[r2SCAN+rVV10] GaHoRb₂I₆ (R-3, No. 148): minimum holmium–iodine bond distance d_min = 3.00 angstrom, minimum gallium–iodine bond distance d_min = 3.19 angstrom, minimum rubidium–iodine bond distance d_min = 3.64 angstrom
[HSE06 hybrid DFT] Rb2ZrCl8 (C2/m): calculated E_gap = 4.17 eV